DFT results

bare Ru(0001), reaction [C4H10O3P]H* + Hf(MeCp)2Me(OMe) → [C4H10O3P]Hf(MeCp)2(OMe)* + CH4 (Hf(MeCp)2Me(OMe) = methoxo(methyl)bis(methylcyclopentadienyl)hafnium) at a full inhibitor layer of butylphosphonic acid (bound by BuPO3H2 → PC4H10O3* + ½ H2; 5.7 per nm²), less one molecule per cell,, 1.57 nm² cell, gas at 10 Pa | transition-state theory on r²SCAN+rVV10 (remark: not checked against measurements; from a constrained structure, not a true saddle; the reference layer relaxed to a lower form; with estimated vibrations) | log10 of the prefactor of the reaction from the adsorbed state in s⁻¹ at 250 °C: 10.5 | log10 of the rate constant from the adsorbed state in s⁻¹ at 250 °C: -26.0
bond scission of adsorbed CH$_{3}$CN that gives CH$_{2}$CN* and H* on cobalt (0001) | harmonic transition-state theory on rev-vdW-DF2 (remark: this method missed its lab check on barriers) | log10 of the rate constant of the forward reaction in s⁻¹ at 200 °C: 5.1 | log10 of the rate constant of the forward reaction in s⁻¹ at 300 °C: 6.4 | log10 of the rate constant of the forward reaction in s⁻¹ at 400 °C: 7.4 | log10 of the reverse rate constant in s⁻¹ at 300 °C, per site at unit coverages: 8.6 | log₁₀ of the surface reaction probability per collision from the gas phase at 300 °C: 0.0
diamond cubic Si (space group Fd$\bar{3}$m), Al–vacancy pair, charge 0, spin 1/2, about C2h symmetry, nucleus: Si with 3 Si at 2.36 to 2.40 Å and 1 Al at 2.77 Å, with the most spin, mean of 2 alike | HSE (remark: sensitive to the k-mesh; the isotropic part lacks core polarization) | ²⁹Si Fermi contact term: -165 MHz | axial spin-dipolar term b of the ²⁹Si A-tensor (A∥ = a$_{iso}$ + 2b): -20.9 MHz
monoclinic HfO$_{2}$($\bar{1}$11) hydroxylated to 2.3 bridged and 2.3 terminal OH groups/nm², N atom (bonded to 2 H and N; accepting an H bond from O, donating an H bond to O) of intact adsorbed N2H4, surface coverage 0.76 nm⁻² | r²SCAN on r²SCAN+rVV10 geometries | Bader effective charge of nitrogen in the ground state: -0.82 e | Bader charge on core-ionised N, counting the hole's positive charge: -0.92 e | change in adsorbate Bader electron population from the ground state to the core-hole state (overestimates electron transfer): 0.17
α-Al2O3 (space group R-3c), N on O's site next to a vacancy of Al, in its lowest form at each charge | DD-r²SCAN (remark: the supercell may bias an open shell's anisotropy; not checked against measurements) | change in formation energy per unit tensile biaxial strain in the (001) plane for charge state -1 with the Fermi level at the valence band maximum: -211 meV/% | minimum ∂E$_{form}$/∂ε over orientations, uniaxial tension along [100] with lateral relaxation, charge state -1, Fermi level at E$_{v}$: -109 meV/% | maximum strain derivative of the defect formation energy over orientations, uniaxial tension along [100], charge state -1, Fermi level at the VBM: -12 meV/%
InGaZnO$_{4}$ (space group P2/m), Zn monovacancy, Ga and Zn ordered in rows, charge -1, spin 1/2, about Cs symmetry, nucleus: Ga with 5 O at 1.85 to 2.18 Å, 4.46 Å from the atom with the most spin, mean of 2 alike | DD-PBE0 on HSE06 geometries (remark: this charge is never the stable one) | ⁶⁹Ga quadrupole coupling constant: 15.2 MHz | site spin magnetisation (Voronoi-cell integration): 0.000 electrons
Si$_{2}$N$_{2}$O (space group Cmc2$_{1}$), H interstitial next to the H interstitial, charge +1, spin 1/2, about C1 symmetry, nucleus: H with 1 N at 1.06 Å, part of the defect, 1.52 Å from the atom with the most spin | HSE (remark: this charge is never the stable one) | ¹H principal hyperfine coupling constant (smallest in magnitude): 26.5 MHz | ¹H principal hyperfine coupling constant (intermediate in magnitude): -55.9 MHz | largest-magnitude principal value of the ¹H hyperfine tensor: -56.7 MHz
GaN (space group P6$_{3}$mc), ordered alloy formed by replacing 1 out of every 2 Ga atoms with Sc, WZ, GaScN$_{2}$ cell, P3m1, net charge 0, full Sc (0001) planes, pure shear on the (10$\bar{1}$0)[$\bar{1}$2$\bar{1}$0] slip system, other σ$_{ij}$ relaxed | r²SCAN | Ga-N bond length (most elongated bond of this type) under a shear strain of 0%: 2.020 Å | Ga-N bond length (most elongated bond of this type) under a shear strain of 1.4%: 2.027 Å | Ga-N bond length (most elongated bond of this type) under a shear strain of 3.5%: 2.035 Å | Ga-N bond length (most elongated bond of this type) under a shear strain of 7%: 2.050 Å | Ga-N bond length (most elongated bond of this type) under a shear strain of 10.5%: 2.064 Å | Ga-N bond length (most elongated bond of this type) under a shear strain of 14%: 2.078 Å
hexafluorobutadiene adsorbed on Ir(111), with a quarter layer of O in fcc hollows (2×2), undissociated, 0.98 molecules/nm² | rev-vdW-DF2 (remark: at best metastable, as a reacted form is lower in r2SCAN+rVV10; a bond of the surface opens) | minimum C-O distance between adsorbate C and surface O: 1.30 Å
amorphous SiO$_{2}$ surface with OH at an areal density of 4.1 nm⁻², O atom (in a molecule with no bond to the surface; bonded to H and S; donating an H bond to O) of intact adsorbed MeSO3H, surface coverage 0.69 nm⁻² | PBEsol ΔSCF on r²SCAN+rVV10 geometries (remark: not checked against measurements; one small patch, and a learned potential made the glass; the surface is metastable, as it has a lower form) | core-level O 1s binding-energy shift (relative to O bonded to H and S in gaseous MeSO3H): -1.21 eV
ring cleavage of surface-bound cyclo[CH(O)CHCHCHCH] to give the open-chain species CHCHCHCHCHO* on Ni(111) | harmonic transition-state theory on RPBE//rev-vdW-DF2 | log10 of the rate constant of the forward reaction in s⁻¹ at 200 °C: 6.8 | log10 of the rate constant of the forward reaction in s⁻¹ at 300 °C: 8.0 | log10 of the rate constant of the forward reaction in s⁻¹ at 400 °C: 8.8 | log10 k$_{b}$(300 °C) in s⁻¹, backward reaction: 5.8
β-Si3N4(0001) with 6.0 NH2 and 6.0 NH per nm², band of the antisymmetric C-H stretch of CH2 bonded to two C (mixed with the antisymmetric C-H stretch of CH2 bonded to C and Si; antisymmetric C-H stretch of CH3 bonded to C; one mode per cell) at the reacting site after the step N-H* + Si(nPr)Cl3 → N-Si(nPr)Cl2* + HCl, 1.5 nm² cell | rev-vdW-DF2 (remark: the product may have lower forms) | mean length of the bonds involved in the stretch: 1.103 Å
amorphous 2:1:1 indium-gallium-zinc oxide, O atom (bonded to 2 In, 1 Ga and 1 Zn; 4.00 Å from the defect) at interstitial H (charge -1; as H on metal; nearest metals In at 1.7 Å, In at 2.1 Å, Zn at 2.5 Å, In at 3.2 Å and In at 3.4 Å) | HSE06 on r²SCAN geometries (remark: such values missed their lab check; a learned potential made the glass; usually not the lowest form at this charge; includes a lasting rearrangement of the glass) | ¹⁷O quadrupolar coupling constant C_Q: 2.15 MHz
coherently strained Pt film on bare ZrN(100) | rev-vdW-DF2 (remark: the same calculation in r2SCAN+rVV10 missed its lab check on wetting) | energy per atom to add ML 3, referenced to strain-free bulk metal: 0.04 eV
Al (space group Fm$\bar{3}$m), (111) cleavage through a layer of substitutional Co on Al sites, 1 Co per 4 primitive in-plane unit cells (planar density 3.63 × 10¹⁴ cm⁻²), electrically neutral cell, fracture plane between layers initially 2.30 Å apart | r²SCAN | largest magnetic moment on any atom after rigid separation by 0.25 Å: 1.11 μ_B | largest magnetic moment on any atom after rigid separation by 0.45 Å: 1.32 μ_B | largest magnetic moment on any atom after rigid separation by 0.51 Å: 1.36 μ_B | largest magnetic moment on any atom after rigid separation by 0.65 Å: 1.42 μ_B | largest magnetic moment on any atom after rigid separation by 0.9 Å: 1.47 μ_B | largest magnetic moment on any atom after rigid separation by 1.4 Å: 1.49 μ_B
gaseous Nb(OEt)3⁺, doublet, cation of: triethoxoniobium | ωB97X-D3(BJ) | Nb–O interatomic distance (central atom to ligand): 1.817 Å | O–Nb–O interatomic angle: 120 degrees